Calculated properties

Crystal; Symmetry; Case; Theory; Result
AlAgTe₂; P3m1, No. 156; -; PBEsol; "density of states within about 0.2 eV of the Fermi level 0.194 states/eV per atom; mean Fermi velocity 2.913 10⁵ m/s"
Co; -; thin film exposing the (001) face, slab thickness of about 9 Å; RPBE; "density of states within about 0.2 eV of the Fermi level 1.092 states/eV per atom; spin polarisation near the Fermi level -74.27 %; largest spin moment on one atom 1.874 μB"
MnYAs₂ (100); P4/nmm, No. 129; 7.7 Å thick; PBE; "density of states within about 0.2 eV of the Fermi level 0.580 states/eV per atom; spin polarisation near the Fermi level 0.77 %; largest spin moment on one atom 2.654 μB"
PtNiGeSi; P21/m; (010) surface, 3.5 Å film; PBE; density of states within about 0.2 eV of the Fermi level 0.485 states/eV per atom
HfSeTe; P3m1, No. 156; two-dimensional (2D) nanosheet, 1L; PBEsol; density of states within about 0.2 eV of the Fermi level 0.234 states/eV per atom
W₂Ta; Fmmm, No. 69; -; r2SCAN; "density of states within about 0.2 eV of the Fermi level 0.423 states/eV per atom; mean Fermi velocity 7.890 10⁵ m/s"
CoIrRu (100); Imm2, No. 44; 6.7 Å thick; PBE; "density of states within about 0.2 eV of the Fermi level 1.410 states/eV per atom; spin polarisation near the Fermi level -3.99 %; largest spin moment on one atom 1.653 μB"
Ti₂ZrN₃ (101̄0); P3̄m1, No. 164; 8.0 Å thick; BLYP; density of states within about 0.2 eV of the Fermi level 0.546 states/eV per atom